Simulation summary

GeAs₄Se₈ (No. 216) / r2SCAN+rVV10 / elastic constant (C11): 43.7 GPa / elastic constant (C12): 38.3 GPa / elastic constant (C44): 11.1 GPa
Pd₈AgSn₂ (No. 71) / r²SCAN / colour CIELAB (L*): 82 / colour CIELAB (a*): 1 / colour CIELAB (b*): 4 / colour CIELAB (C*): 4